Q: What does PET-OMAD-S (machine-learned potential) give for Nb3TiSi2Sn2 (P3m1, No. 156) (remark: without LO-TO splitting)?
A: The highest-frequency Γ mode without LO–TO splitting is 436 cm^-1.

Task: estimate the r2SCAN meta-GGA result for Pt6NiBi (P4/mmm, No. 123) (remark: doubtful; without LO-TO splitting).
Answer: highest-frequency Γ mode without LO–TO splitting 183 cm^-1

Task: estimate the r2SCAN+D3(BJ) result for WMo2VSe8 (P3m1, No. 156) (remark: without LO-TO splitting).
Answer: highest-frequency Γ mode without LO–TO splitting 363 cm^-1

Q: What does PET-OMat-S (machine-learned potential) give for Y2Fe2O5 (P4_2/m, No. 84) (remark: without LO-TO splitting)?
A: The highest-frequency Γ mode without LO–TO splitting is 608 cm^-1.